Simulation summary

Calculations on the (11-20) facet of rhombohedral GdZnPO (R-3m) (film thickness 3.9 Å) with DFT-PBEsol yield a largest local spin magnetic moment μ_spin of 6.787 μB. With DFT-r2SCAN, we obtain for the (010) surface of HNiOCl (R3m) (9.7 Å film) (remark: doubtful: the result may have an error that comes from the set-up or the analysis) a largest local spin magnetic moment μ_spin of 1.657 μB. Experiment gives Cr2O3 (corundum, R-3c) an ordered moment of 2.8 μB (for Cr, neutron diffraction). Calculations on orthorhombic Cr₂O₃ (Immm) with PBEsol+SOC (remark: not the ground state) yield a largest local spin magnetic moment μ_spin of 2.824 μB and a maximum on-site orbital magnetic moment (absolute value) of 0.034 μB. Calculations on a sheet of InCrS3 with vdW-DF2 yield a largest local spin magnetic moment μ_spin of 2.860 μB. Calculations on trigonal Ta₂VO₆ (P-31m) with DFT-PBEsol yield a largest local spin magnetic moment μ_spin of 2.267 μB. With LDA+U, we obtain for tetragonal K₂NiO₂ (I4/mmm) a largest local spin magnetic moment μ_spin of 1.365 μB. Calculations on a neutral O vacancy (site 2 of 3) in KTaO3 (C2/m) (30-atom cell) with DFT-HSE06 (remark: doubtful: differences from other cells or methods may come from unequal k-meshes, smearings or other settings) yield a largest local spin magnetic moment μ_spin of 0.450 μB. With DFT-PBEsol, we obtain for tetragonal GdVO₄ (I4₁/amd) a largest local spin magnetic moment μ_spin of 6.811 μB.